Computed values

compound, symmetry, case, method, surface energy σ [J/m^2]
Ru2ZrGe, Fm-3m, (100) surface, r²SCAN+rVV10, 2.76